According to r2SCAN+rVV10, Ar(i) in rhombohedral MoS2 has a Bader charge of the Ar atom in charge state 0 of -0.01 e. According to r2SCAN+rVV10, interstitial Ar in rock-salt PbSe in Fm-3m has a Bader charge of the Ar atom in charge state 0 of -0.11 e.